zincblende aluminum nitride (110) (slab thickness = 6.2 Å) was studied in RPBE, where its calculated band gap equals 2.63 eV. When bulk AlN (zincblende, F-43m) is measured, the band gap is 5.4 eV (298 K).
Within GGA-PBE, WMo2N3 (11-20) (space group P-6m2) (slab thickness = 7.1 Å) (remark: doubtful: it includes the strain energy of another functional's geometry) is found to have a surface energy of 1.87 J/m².
Within GGA-PBEsol, a bismuth atom occupying a tungsten lattice site (BiW) in TaWMoN3 (space group R3) (+0.75% biaxial strain in the (0001) plane, 1/4 doping) is found to have a DOS within ~0.4 eV of EF of 0.431 states/eV per atom.
Within GGA-PBEsol, Cl substituting for O in Ni3O4 (space group I41/amd) (1 in 16) (remark: doubtful) is found to have a DOS within ~0.4 eV of EF of 0.537 states/eV per atom, a spin polarisation of the electronic states near the Fermi level of 69.34 %, a total spin moment per cell of 0.992 μ_B and a highest spin moment of any atom of 1.129 μ_B.
Within r2SCAN+rVV10, TiGeSi (001) (space group C2/c) (slab thickness = 10.8 Å) (remark: doubtful: it includes the strain energy of another functional's geometry) is found to have a surface energy of 2.01 J/m².
ordered Si0.25Ge0.75O2 (space group P2) was studied in GGA-PBEsol, where its energy relative to the composition-weighted average of GeO2 and SiO2 in their Pbcn forms equals 11.19 meV atom⁻¹.
YInHf2O7 (space group C2) was studied in GGA-PBEsol, where its average distance from In to its 6 nearest neighbors equals 2.207 Å and its average distance from Y to its 6 nearest neighbors equals 2.278 Å.
SnCO4 (space group I-4) was studied in GGA-PBE, where its cell volume per atom equals 13.1 Å^3/atom.